Simulation summary

(11-20) SnGe2SeTe2 surface (P3m1), 4.2 Å thick film by HSE06 hybrid DFT → theoretical Eg^dir 1.439 eV
rhombohedral tungsten disulfide, Sb_S center (site 1 of 2), with 12.5% antimony by r²SCAN+D3(BJ) → theoretical largest spacing between adjacent energy levels near the Fermi level 1.000 eV, theoretical energy separation between the highest filled and lowest empty states 0.000 eV; vs observed: undoped WS2 (3R, R3m): optical gap = 2.07 eV
(1 0 0) IrPtGe2 surface (Pmn2_1), 7.4 Å thick film by GGA-PBEsol → work function 4.81 eV
cubic Ag2O (Pn-3m), (111) surface, 10.9 Å film by HSE06 hybrid DFT → theoretical band gap 1.45 eV; vs observed: bulk Ag2O (Pn-3m): band gap = 1.46 eV